formula	case	method	remark	result
amorphous SiO2 with 4.1 OH per nm²	reaction O-H* + SiH3(NSi2H6) → O-SiH2(NSi2H6)* + H2, 1.45 nm² cell, gas at 10 Pa	transition-state theory on r2SCAN+rVV10	this method missed its lab check on sticking probabilities; one patch of a glass that a learned potential made; the slab has a lower form; with estimated vibrations	log10 of the net rate per site in s⁻¹, ignoring competing reactions (150 °C) -9.8; log10 of the net rate per site in s⁻¹, ignoring competing reactions (250 °C) -8.4; log10 of the net rate per site in s⁻¹, ignoring competing reactions (350 °C) -7.4; log10 of the net rate per site in s⁻¹, ignoring competing reactions (450 °C) -6.6
a-Al2O3 (F coverage: 7.2 nm⁻²)	reaction Ru(tmm)(CO)3 → Ru(tmm)(CO)2* + CO (Ru(tmm)(CO)3 = tricarbonyl(trimethylenemethane)ruthenium), lateral cell area 1.11 nm², under 10 Pa of gas	transition-state theory on ωB97M-V//r2SCAN+rVV10	r2SCAN+rVV10 missed its lab check on sticking probabilities; one patch of a glass that a learned potential made; the slab has a lower form	log10 of the net rate per site in s⁻¹, ignoring competing reactions (150 °C) -7.6; log10 of the net rate per site in s⁻¹, ignoring competing reactions (250 °C) -6.3; log10 of the net rate per site in s⁻¹, ignoring competing reactions (350 °C) -5.4; log10 of the net rate per site in s⁻¹, ignoring competing reactions (450 °C) -4.8
clean (110) surface of tungsten	reaction SiH2(NEt2)2 → SiH(NEt2)2* + H* (SiH2(NEt2)2 = bis(diethylamino)silane) at a full inhibitor layer of butanethiol (bound by BuSH → C4H9* + S* + ½ H2; 2.7 per nm²), less one molecule per cell,, lateral cell area 1.48 nm², under 10 Pa of gas	transition-state theory on optB88-vdW//r2SCAN+rVV10	not checked against measurements; an unconfirmed saddle; assumes that the H is carried off; with estimated vibrations	log10 of the net rate per site in s⁻¹, ignoring competing reactions (150 °C) 4.3; log10 of the net rate per site in s⁻¹, ignoring competing reactions (250 °C) 4.2; log10 of the net rate per site in s⁻¹, ignoring competing reactions (350 °C) 4.2
amorphous HfO2 with 6.7 OH/nm²	reaction O-H* + MoCl5 → O-MoCl4* + HCl at a full inhibitor layer of acetic acid (bound by AcOH + OH* → C2H3O2* + H2O; 6.7 per nm²), less one molecule per cell,, lateral cell area 1.19 nm², under 10 Pa of gas	transition-state theory on rev-vdW-DF2//r2SCAN+rVV10	not checked against measurements; a surface atom is drawn up, over an unknown barrier; from a constrained structure, not a true saddle; one patch of a glass that a learned potential made; other bonds change too; with estimated vibrations	log10 of the net rate per site in s⁻¹, ignoring competing reactions (250 °C) -19.0; log10 of the net rate per site in s⁻¹, ignoring competing reactions (400 °C) -15.2; log10 of the net rate per site in s⁻¹, ignoring competing reactions (550 °C) -12.8
a-Si3N4 slab terminated by NH2 (4.3 nm⁻²) and NH (4.3 nm⁻²)	reaction N-H* + RuCpEt(CO)2 → N-RuEt(CO)2* + CpH (RuCpEt(CO)2 = dicarbonyl(cyclopentadienyl)(ethyl)ruthenium) at a full inhibitor layer of acetic acid (bound by AcOH + NH2* → C2H3O2* + NH3; 4.3 per nm²), lateral cell area 1.16 nm², under 10 Pa of gas	transition-state theory on HSE06-D3(BJ)//r2SCAN+rVV10	not checked against measurements; its edge-sharing tetrahedra may be unusually reactive; one patch of a glass that a learned potential made; the slab has a lower form; with estimated vibrations	log10 of the net rate per site in s⁻¹, ignoring competing reactions (150 °C) -26.7; log10 of the net rate per site in s⁻¹, ignoring competing reactions (250 °C) -21.9; log10 of the net rate per site in s⁻¹, ignoring competing reactions (350 °C) -18.7
bare Ru(0001)	reaction HfCl4 → HfCl3* + Cl* at a full inhibitor layer of 1-hexyne (bound by BuCCH → C6H9* + ½ H2; 6.3 per nm²), 1.57 nm² cell, gas at 10 Pa	transition-state theory on rev-vdW-DF2//r2SCAN+rVV10	not checked against measurements; from a constrained structure, not a true saddle; the final products' energy is unknown; the inhibitors move aside, over an unknown barrier; with estimated vibrations	log10 of the net rate per site in s⁻¹, ignoring competing reactions (150 °C) -75.8; log10 of the net rate per site in s⁻¹, ignoring competing reactions (250 °C) -61.4; log10 of the net rate per site in s⁻¹, ignoring competing reactions (350 °C) -51.6